crystal	space group	system	method	result	lab value
KBaAgGeTe4	I222	-	hybrid DFT (HSE06)	theoretical band gap E_g 0.66 eV	-
(110) CsTlZrF8 surface	C2/c	-	DFT (r2SCAN)	specific surface energy 0.22 J m⁻²	-
Ti3O	P6222	-	DFT (r2SCAN)	theoretical density 4.87 g cm⁻³; formation energy with respect to competing phases 38 meV per atom; E_coh per atom 5.72 eV/atom; total DOS at the Fermi energy 0.70 per eV per atom	-
(01-18) TaV2C2 surface	R-3m	-	DFT (r2SCAN)	specific surface energy 2.32 J m⁻²	-
AgCu2TaTe4	P-42m	-	r²SCAN+rVV10	ΔE_f -0.27 eV/atom	-
YScS3	Cmcm	-	DFT (r2SCAN)	magnetic moment per atom 0.00 μ_B/atom	-
ilmenite-type ZnSiO3	R-3	-	DFT (r2SCAN)	theoretical density 5.24 g cm⁻³; formation energy with respect to competing phases 115 meV per atom; E_coh per atom 5.31 eV/atom	density 5.253 g/cm³ (ilmenite, X-ray density, powder X-ray diffraction)
Ca3GeS4	Pmmn	-	hybrid DFT (HSE06)	theoretical band gap E_g 2.95 eV	-
rock-salt BaSe	Fm-3m	-	hybrid DFT (HSE06)	theoretical minimum direct band gap 3.07 eV; theoretical density 4.91 g cm⁻³; formation energy with respect to competing phases -325 meV per atom	smallest direct gap 3.66 eV (NaCl type, single crystal, 2 K, direct gap at X point), density 5.02 g/cm³ (cubic, 298 K)
GaO	Imm2	-	DFT (r2SCAN)	theoretical density 4.65 g cm⁻³; formation energy with respect to competing phases 37 meV per atom; E_coh per atom 4.57 eV/atom	-
HfZrO4	P2/c	-	DFT (r2SCAN)	modulus of rigidity 73 GPa; tensile modulus 192 GPa	-
Sr5CaCu12Si6Se24	C2	-	r²SCANh	theoretical density 4.91 g cm⁻³; formation energy with respect to competing phases 40 meV per atom	-
Sr2CaB2N4	R-3m	-	DFT (r2SCAN)	theoretical band gap E_g 2.56 eV	-
Bi2TeO6	P212121	-	DFT (r2SCAN)	incompressibility 52 GPa	-
Cu15Sb4BTe20	I-4	-	DFT (r2SCAN)	DFT-r2SCAN H2O adsorption energy -0.34 eV	-
LiTa4B5	Cmcm	-	DFT (r2SCAN)	theoretical density 11.76 g cm⁻³; formation energy with respect to competing phases 192 meV per atom; E_coh per atom 7.01 eV/atom; total DOS at the Fermi energy 0.34 per eV per atom	-
La4O5Te	I-4	-	DFT (r2SCAN)	magnetic moment per atom 0.00 μ_B/atom	-
(31-1) π-SmBO3 surface	C2/c	-	DFT (r2SCAN)	specific surface energy 0.90 J m⁻²	-
PbTe23S12O84	P1	-	r²SCAN+rVV10	cell volume per atom 14.3 Å^3/atom	-
(001) Zn3GaS4Br surface	I-4	-	DD-RSH-CAM, as a correction to r²SCAN+rVV10	DD-RSH-CAM ionization potential 8.31 eV; electron affinity χ calculated with DD-RSH-CAM 5.19 eV	-
Ag2BeGeO4	I-4	-	hybrid DFT (HSE06)	theoretical band gap E_g 2.21 eV	-
RbLa15Ge6Te12	P-31m	-	DFT (r2SCAN)	magnetic moment per atom 0.00 μ_B/atom	-
Rh5Si4	P21/m	(110) surface	DFT (r2SCAN)	work function φ 4.63 eV	-
KCa4Y3ZrSb3Se4Cl	P4/nmm	-	DFT-LDA	incompressibility 57 GPa	-